Compound & Symmetry & Case & Functional & Result \\
\hline
tetragonal TiMo₂Al₂ & P4/mbm & - & DFT-PBEsol & room-temperature resistivity 70.9 micro-ohm cm \\
rhombohedral ordered In₀.₂Ga₀.₈P₀.₄As₀.₆ & R3m & (0001) in-plane biaxial strain of +2.4% & PBEsol+D3(BJ) & computed minimum direct band gap 0.278 eV \\